Computed values

SbB3O6 (C2)
functional: diffusion Monte Carlo on cohesion (with LDA's fixed nodes, against r2SCAN)
DMC correction to E_coh: -0.02 eV/atom

tetragonal Li2CN2 (#139)
functional: diffusion Monte Carlo on cohesion (with LDA's fixed nodes, against r2SCAN+rVV10)
DMC correction to E_coh: -0.06 eV/atom

Rb2NaP (P63/mmc)
functional: diffusion Monte Carlo on cohesion (with LDA's fixed nodes, against r2SCAN+rVV10)
DMC correction to E_coh: -0.10 eV/atom

rhombohedral Ca4NH5 (#166)
functional: diffusion Monte Carlo on cohesion (with LDA's fixed nodes, against r2SCAN+rVV10)
DMC correction to E_coh: -0.19 eV/atom

rhombohedral SeF6 (#148)
functional: diffusion Monte Carlo on cohesion (with LDA's fixed nodes, against r2SCAN+rVV10)
DMC correction to E_coh: -0.12 eV/atom

tetragonal Li2SrCl4 (#122)
functional: diffusion Monte Carlo on cohesion (with LDA's fixed nodes, against r2SCAN)
DMC correction to E_coh: 0.04 eV/atom

Ba2CaO3 (Fddd)
functional: diffusion Monte Carlo on cohesion (with LDA's fixed nodes, against r2SCAN)
DMC correction to E_coh: -0.06 eV/atom

orthorhombic SiTe (#36)
functional: diffusion Monte Carlo on cohesion (with LDA's fixed nodes, against r2SCAN+rVV10)
DMC correction to E_coh: -0.04 eV/atom

hexagonal BaAl2O4 (#182)
functional: diffusion Monte Carlo on cohesion (with LDA's fixed nodes, against r2SCAN)
DMC correction to E_coh: -0.01 eV/atom

Ca2BeN2 (I4/mmm)
functional: diffusion Monte Carlo on cohesion (with LDA's fixed nodes, against r2SCAN)
DMC correction to E_coh: -0.22 eV/atom

SrAl2S4 (Fddd)
functional: diffusion Monte Carlo on cohesion (with LDA's fixed nodes, against r2SCAN)
DMC correction to E_coh: 0.01 eV/atom

orthorhombic SiSeS (#46)
functional: diffusion Monte Carlo on cohesion (with LDA's fixed nodes, against r2SCAN+rVV10)
DMC correction to E_coh: -0.10 eV/atom

vacancy-ordered double perovskite Cs2TeBr6
functional: diffusion Monte Carlo on cohesion (with LDA's fixed nodes, against r2SCAN+rVV10)
DMC correction to E_coh: -0.13 eV/atom

rhombohedral Ba3(AsO4)2 (#166)
functional: diffusion Monte Carlo on cohesion (with LDA's fixed nodes, against r2SCAN+rVV10)
DMC correction to E_coh: -0.14 eV/atom

monoclinic Ba3P14 (#14)
functional: diffusion Monte Carlo on cohesion (with LDA's fixed nodes, against r2SCAN+rVV10)
DMC correction to E_coh: -0.29 eV/atom

cubic K3Sb
functional: diffusion Monte Carlo on cohesion (with LDA's fixed nodes, against r2SCAN)
DMC correction to E_coh: 0.06 eV/atom

orthorhombic BaSi6N8 (#44)
functional: diffusion Monte Carlo on cohesion (with LDA's fixed nodes, against r2SCAN+rVV10)
DMC correction to E_coh: -0.10 eV/atom

tetragonal Ba3SiO5 (#140)
functional: diffusion Monte Carlo on cohesion (with LDA's fixed nodes, against r2SCAN+rVV10)
DMC correction to E_coh: -0.24 eV/atom

cubic Sb4SiSe8 (#216)
functional: diffusion Monte Carlo on cohesion (with LDA's fixed nodes, against r2SCAN+rVV10)
DMC correction to E_coh: -0.20 eV/atom

trigonal BaMg2Sb2 (#164)
functional: diffusion Monte Carlo on cohesion (with LDA's fixed nodes, against r2SCAN)
DMC correction to E_coh: -0.08 eV/atom

Ba3Zr2S7 (I4/mmm)
functional: diffusion Monte Carlo on cohesion (with LDA's fixed nodes, against r2SCAN+rVV10)
DMC correction to E_coh: -0.15 eV/atom

orthorhombic K3OCl (#62)
functional: diffusion Monte Carlo on cohesion (with LDA's fixed nodes, against r2SCAN)
DMC correction to E_coh: -0.01 eV/atom

orthorhombic Sr3MgO4 (#38)
functional: diffusion Monte Carlo on cohesion (with LDA's fixed nodes, against r2SCAN)
DMC correction to E_coh: -0.11 eV/atom

hexagonal LiBaSb (#194)
functional: diffusion Monte Carlo on cohesion (with LDA's fixed nodes, against r2SCAN)
DMC correction to E_coh: 0.00 eV/atom